{"compound": "rhombohedral Mg4PtSn", "space_group": "R-3m, rhombohedral", "method": "DFT (PBEsol)", "bulk modulus B [GPa]": 54}
{"compound": "Y8C3N", "space_group": "R-3m", "method": "MACE-MPA-0 (machine-learned potential)", "bulk modulus B [GPa]": 59}